Simulation summary

Crystal & Symmetry & Theory & Remark & Bulk modulus B$_0$ [GPa] \\
\hline
Pd4Cu3Ga2 & P-3m1 & PET-OMat-S (machine-learned potential) & - & 148 \\
Ag$_2$Au$_4$Cd$_2$Li & Cm & PET-OMAD-S (machine-learned potential) & - & 109 \\
Br$_4$Cs$_2$Mg & I4/mmm & DFT (r2SCAN) & - & 17 \\
Pt2ZnAu & C2/c & hybrid DFT (HSE06) & - & 188 \\
PtSe & Fm$\bar{3}$m & SevenNet-l3i5 (machine-learned potential) & - & 137 \\
Fe$_3$Mn$_2$Ni$_7$ & F222 & DFT-PBEsol & - & 179 \\
BaPtTeO6 & P312 & DFT-PBEsol & - & 101 \\
Mg4CeNdSi4 & I4/mmm & SevenNet-0 (machine-learned potential) & - & 79 \\
As$_2$B$_4$PSb & R3m & DFT-PBEsol & - & 134 \\
Ag3Zn4Al4 & P-1 & PET-OMAD-S (machine-learned potential) & - & 89 \\
Al$_6$As$_4$PSb & Cm & GFN1-xTB (tight binding) & - & 69 \\
As$_3$Bi$_6$SbSe$_4$ & P1 & PET-MAD-S 1.6 (machine-learned potential) & - & 33 \\
Fe2Pd3Ni & C2/m & DFT (r2SCAN) & - & 181 \\
CsH$_5$KN & Cm & DFT-PBEsol & - & 11 \\
AsGeMgP & I2$_1$2$_1$2$_1$ & PET-MAD-S 1.6 (machine-learned potential) & - & 61 \\
Cd$_2$RhYZn$_2$ & Imm2 & SOGGA & doubtful: the cell is unstable against strain in DFT & 111 \\